DFT results

PbGeO2 (P4/nmm) was studied in vdW-DF-cx, where its atomic volume equals 17.6 Å3/atom.

Within PET-OMAD-S (machine-learned potential), AlScN2 (P3m1) (remark: without LO-TO splitting) is found to have a top zone-centre optical mode of 665 cm⁻¹.

Within GGA-PBE, InNiZr2Li (Cmmm) (+1% biaxial strain in the (001) plane) is found to have a calculated bandgap of 0.00 eV.

SnSi5C4Ge2 (P3m1) was studied in PET-OMat-S (machine-learned potential), where its lowest zone-center optical phonon frequency (negative if imaginary) equals 44.82 cm⁻¹.

Within GFN1-xTB (tight binding), SnGe3 (P-3m1) is found to have an atomic volume of 26.3 Å3/atom.

FeMgSrH6 (F-43m) (on the lattice of CaMgFeH6) was studied in GGA-PBEsol, where its lowest zone-center optical phonon frequency (negative if imaginary) equals 187.9 cm⁻¹, its mean electronic dielectric constant ε∞ equals 5.646, its direction-averaged n(0) equals 2.376 and its linear birefringence (e-ray index minus o-ray index) equals 0.000.

Within r²SCAN, VNa3O4 (I-42m) is found to have a ρ of 2.593 g/cm³, an average nearest-neighbor distance of 1.933 Å, an a-axis length of 4.987 Å, a c-axis length of 9.469 Å and an average distance from the Na site to its 4 nearest neighbors of 2.292 Å. As measured, VNa3O4 (cubic) has a density of 2.722 g/cm³.

Within PBE+D3(BJ), ZrSSe (P3m1) (-2.4% uniaxial strain along [11-20]) is found to have an average transverse strain of 0.412 %.